Calculated properties

Calculations on an O atom (neighbours Ga at 1.80 Å (which has 4 O), Zn at 1.94 Å (4 O), Zn at 1.96 Å (4 O); 2.43 Å from the defect) at interstitial H (charge 0; as H on metal; nearest metals Zn at 1.8 Å, Ga at 2.3 Å, Zn at 2.4 Å, Ga at 2.5 Å and Ga at 3.3 Å) in amorphous InGaZnO<sub>4</sub> generated with a cooling rate of 270 K/ps with r²SCAN (remark: a learned potential made the glass; the structure isn't a minimum in HSE06; this form is never the stable one in HSE06) yield an isotropic ¹⁷O hyperfine constant a<sub>iso</sub> of -33.1 MHz, a smallest-magnitude principal component of the oxygen-17 hyperfine interaction of -18.1 MHz, an intermediate-magnitude principal value of the ¹⁷O hyperfine tensor of -18.3 MHz and a ¹⁷O hyperfine tensor eigenvalue of greatest magnitude of -63.0 MHz.